ωB97M-V//ωB97X-D3(BJ) run on gaseous SeBr3⁺, cation of: selenium tribromide finished: spin multiplicity of the ground state = 1
RPBE//rev-vdW-DF2 run on SiI₂ on the Co/Si-terminated (110) surface of CoSi₂ (remark: the same calculation in rev-vdW-DF2 missed its lab check; an adsorbate has partly split) finished: adsorbate binding energy (negative = attractive) = -1.67 eV, formation energy w.r.t. HI(g) + SiH₄(g) + H₂(g) = -1.70 eV
transition-state theory on HSE06-D3(BJ) on r²SCAN+rVV10 geometries run on free-standing porous h-BN monolayer (one six-atom ring missing, 6 edge atoms capped with one H each) interacting with a single N₂ molecule (remark: not checked against measurements; rough, by a factor of ten or more; no tunnelling) finished: base-10 logarithm of the membrane-crossing rate per opening in s⁻¹ from the gas phase at 1 bar and 25 °C = -23.0, base-10 logarithm of the membrane-crossing rate per opening in s⁻¹ from the gas phase at 1 bar and 400 °C = -7.0
PBEsol run on Ca/Ti co-doped zinc-blende GaN (12.5% Ca and 12.5% Ti, as fractions of cation sites), no applied stress, one SQS realization with cell contents Ga₃₆Ca₆Ti₆N₄₈ (remark: not checked against measurements) finished: a-axis length = 4.595 angstrom